Sc at the (11-21)[1-100] symmetric tilt grain boundary in hcp Ru, solute coverage 1.19 atoms/nm² / r2SCAN meta-GGA (remark: this method missed its lab check) / most negative segregation energy among the sites, from the most stable site in bulk Ru (negative = attractive): -0.58 eV
the gas-phase reaction ZnMe(OH) → Zn(OH) + Me / a collision-limit estimate on ωB97M(2)//PBE0-D3(BJ) (remark: not checked against measurements) / common logarithm of an upper bound on the high-pressure-limit rate constant in s⁻¹ at 200 °C: -18.2 / common logarithm of an upper bound on the high-pressure-limit rate constant in s⁻¹ at 300 °C: -12.0 / common logarithm of an upper bound on the high-pressure-limit rate constant in s⁻¹ at 400 °C: -7.6
hexavanadium tridecaoxide (V6O13) (C2/m, No. 12) / RPBE//rev-vdW-DF2 (remark: not checked against measurements; its phonons are doubtful; open d shells are described poorly without a U) / enthalpy of formation at 298 K from solid V and O2 gas at 1 bar (harmonic approximation): -2.181 eV per atom
interstitial H atom in the vicinity of the a-Al2O3/a-In3GaZn2O8 interface, distance to interface 1 = 2.5 Å, in a-In3GaZn2O8, CN(O) = 1 at q = +1, CN(O) = 1 at q = -1 / TASK (remark: one site in one model; shallow levels aren't counted) / stable charge q between the valence and conduction band edges of a-In3GaZn2O8: 1 e
gas-phase reaction e + Ru(PF3)3 → PF3⁺ + Ru(PF3)2 + 2e / PBE0-D3(BJ)//ωB97X-D3(BJ) (remark: not checked against measurements; a ground state's spin is unsure) / thermochemical threshold at 0 K: 12.88 eV
the reaction AlHF* → AlF* + H* on Mo(110) / rev-vdW-DF2 (remark: this method missed its lab check) / reaction barrier measured from the adsorbed reactant: 0.04 eV
the reaction SiH2F2* → SiH2F* + F* on Si/Ti-terminated C54-TiSi2(131) (axes a < b < c) / harmonic transition-state theory on rev-vdW-DF2 (remark: this method missed its lab check on barriers) / log10 k_f(200 °C) in s⁻¹: 11.5 / log10 k_f(300 °C) in s⁻¹: 11.7 / log10 k_f(400 °C) in s⁻¹: 11.8 / log10 of the reverse rate constant in s⁻¹ at 300 °C, per site at unit coverages: 3.0 / reactive sticking coefficient at 300 °C (log10): 0.0
hcp Zn (P63/mmc) / RPBE (remark: not checked against measurements) / resistivity–mean free path product for transport along a, constant-λ approximation: 9.94 ×10⁻¹⁶ Ω m² / resistivity–mean free path product for transport along c, constant-λ approximation: 9.02 ×10⁻¹⁶ Ω m² / direction-averaged ρ₀λ product (constant mean free path approximation): 9.61 ×10⁻¹⁶ Ω m²
gas-phase dissociation BaMe → Ba + CH3 / B2GP-PLYP-D3(BJ)//ωB97X-D3(BJ) (remark: not checked against measurements) / ΔE_diss(0 K): 1.73 eV
carbon (C) (Fd-3m, No. 227), Sb substitutional, +1 charge state, 1 × 10²⁰ defects per cm³, excluding phonon scattering by free carriers / HSE06 (partly with r2SCAN force constants) + T-matrix and Boltzmann transport (remark: the same calculation in r2SCAN missed its lab check on dopants that give free carriers; from a small supercell, whose images affect the defect strongly) / lattice contribution to thermal conductivity at 300 K including boundary scattering with L_b = 20 nm: 63.3 W m-1 K-1 / lattice contribution to thermal conductivity at 300 K including boundary scattering with L_b = 100 nm: 169 W m-1 K-1 / lattice contribution to thermal conductivity at 300 K including boundary scattering with L_b = 1000 nm: 304 W m-1 K-1
free-standing (001) slab of polar orthorhombic (Pca21) Hf0.5Zr0.5O2 with 6 cation layers, polarization along c, Hf and Zr on alternating planes, (1×2) surface cell of 53 Å² with 1 extra F⁻ on the positive side and 1 F on O sites on the negative side / PBEsol on r2SCAN+rVV10 geometries (remark: not checked against measurements; includes the effect of the field from its faces' net charge; rough, as the bare film leaves this phase) / energy change relative to the clean slab per surface charge pair added, with HF uptake and H2O release (negative if favourable): -1.050 eV
amorphous In-Ga oxide (In:Ga = 1:1), O atom (bonded to 3 In and 1 Ga at 1.87 to 2.26 Å), defect-free, quenched sample 3 / HSE06 on r2SCAN geometries (remark: such values missed their lab check; a learned potential made the glass) / ¹⁷O quadrupolar coupling constant C_Q: -2.34 MHz
intermediate in the aqueous oxidation of the Ge-Si bond of Ge(GeH3)2(OH)-SiH3 (a cluster model of SiGe) by peracetic acid, 3 further explicit waters, etchant at 1 mol/L, multistep oxidation; at this point: with the bond whole / B3LYP-D4/C-PCM / Ge–Si(leaving group) distance: 2.417 Å
gaseous NiCl2(OH2), name: aquadichloronickel / ωB97X-D3(BJ) / Hirshfeld charge q(Ni): 0.37 e / Hirshfeld net atomic charge on each chlorine: -0.30 e / Hirshfeld charge on the aqua ligand: 0.23 e / Hirshfeld spin population on the Ni atom: 1.71 / Hirshfeld atomic spin population of each Cl: 0.12 / Hirshfeld spin population on the aqua ligand: 0.06
trinickel silicide (Ni3Si) (Pm-3m, No. 221), V_Si–B complex, nearest neighbors of B: 12 Ni / r2SCAN meta-GGA (remark: rough, from a coarse k-mesh) / relaxation volume: -3.5 Å³
t-ZrO2 (001) slab in vacuum (P42/nmc, 4 cation layers), indexed with a = 3.6 Å, b = 3.6 Å, c = 5.2 Å, no adsorbates / r2SCAN+rVV10 (remark: not checked against measurements) / mean d(M–O_2c) at the surface: 2.03 Å / mean Bader charge of 2-coordinate oxygen at the surface: -1.27 e / mean d(M–O_4c) at the surface: 2.26 Å / mean Bader charge of 4-coordinate oxygen at the surface: -1.34 e